First-principles data

* MnFeAlB2 (C2/m): MVS magnetic moment 0.73 μB per atom
* Al<sub>4</sub>Pt<sub>7</sub>Ni (Pm): PET-OMat-S (machine-learned potential) V/N 14.5 Å3/atom
* Ag5In2Sn (Pmmm), Zn substituting for In, 25% Zn: r²SCAN unit-cell parameter a 4.250 Å, b-axis lattice constant 4.248 Å, lattice constant c 8.454 Å, average distance from the dopant site to its 12 nearest neighbors 2.951 Å, per-atom volume change ΔV/V<sub>0</sub> -2.973 %
* InAlBi2 (I-42d), (110) surface, 9.3 Å film: PBEsol surface formation energy 0.39 J/m²
* V<sub>2</sub>InAlO<sub>8</sub> (C2/m): PBEsol (remark: doubtful) conduction-band effective mass 4.30 m₀
* AgF3 (Im-3), O substituting for F, 1 in 24: PBEsol ΔE<sub>sub</sub> 2.73 eV
* InAgCa<sub>2</sub> (Fm-3m): r²SCAN ΔE<sub>f</sub> -0.41 eV atom⁻¹
* PtPdCo<sub>2</sub> (P-1): PET-OMat-S (machine-learned potential) Debye temperature from elastic constants 319.7 K
* PdCo<sub>3</sub> (I4/mmm): PET-OMat-S (machine-learned potential) bulk modulus B<sub>0</sub> 158 GPa
* 2H-NbTe2 (P63/mmc): rVV10 near-Fermi-level density of states (DOS, window half-width ≈ 0.4 eV) 0.808 states/eV per atom
* double perovskite IrZnLa<sub>2</sub>O<sub>6</sub>, (010) facet, 5.7 Å thick layer: HSE06 conduction band minimum below the vacuum level 3.63 eV
* Al2SnI6 (R3): r2SCAN+D3(BJ) ΔE<sub>f</sub> -0.84 eV atom⁻¹
* PdNaKS<sub>2</sub> (Cmc2<sub>1</sub>): PBEsol (remark: doubtful) harmonic average of the effective mass of holes over crystal directions 2.187 m₀
* ZnCoY<sub>2</sub> (Fm-3m): optB88-vdW near-Fermi-level density of states (DOS, window half-width ≈ 0.4 eV) 0.752 states/eV per atom
* Ni3V2O8 (Cmce): r2SCAN+rVV10 ΔE<sub>f</sub> -2.01 eV atom⁻¹
* Al<sub>2</sub>Ga<sub>3</sub>P<sub>3</sub>Sb<sub>2</sub> (Imm2): PBEsol (remark: without LO-TO splitting) highest optical phonon frequency at Γ 414 cm^-1